Computed values

- Ti₄Ta₄TeSe₃ in I4mm, no. 107, at the lattice parameters of Hf₄Ta₄TeSe₃: r2SCAN+rVV10+SOC electronic density of states near the Fermi level (within about 0.4 eV) 0.678 states/eV per atom